Simulation summary

Q: What does AM05 give for the (010) face of BiCuBaSe3 in P21/m (slab thickness = 4.2 Å)?
A: The EA is 2.6 eV.

Task: estimate the r²SCAN+rVV10 result for Mn4WNb5 in P4/mmm (remark: doubtful: it includes the strain energy of another functional's geometry).
Answer: ΔHf 0.0 eV/atom

Q: What does r²SCAN+rVV10 give for GaPd2LaGe in P4/nmm?
A: The ΔHf is -0.9 eV/atom.

Q: What does DFT-PBEsol give for the (0001) surface of η-TiNi3 in P63/mmc (18.5 Å film)?
A: The surface formation energy is 2.4 J/m².

Task: estimate the DFT (r2SCAN) result for substitutional La on the Y site in 2H-CuYO2 in P63/mmc (1 out of 8).
Answer: cell length a 3.573 Å, lattice constant c 11.32 Å, average distance from the dopant site to its 6 nearest neighbors 2.405 Å and volume change per atom 2.218 %

Task: estimate the hybrid DFT (HSE06) result for a neutral missing O atom (next to 1 Hf and 2 V) in TiHfV4O10 in Amm2 (supercell size: 48 atoms, reference: pure elements) (remark: doubtful: two programs disagree under PBEsol).
Answer: defect formation energy 6.3 eV

Q: What does PET-OMat-S (machine-learned potential) give for PdPt2Ca3Sr in R3m?
A: The bulk elastic modulus is 48 GPa.

Task: estimate the hybrid DFT (HSE06) result for Sc4Au2HgAl in C2/m.
Answer: theoretical band gap 0.0 eV